[DD-RSH-CAM] SrCaZnP2 (space group Cmc21), P vacancy, site 4a at 0 0.42 0.8 (remark: further charges may be stable): double donor level (2+/+) above Ev = 0.36 eV, double donor level (2+/+) below Ec = 0.85 eV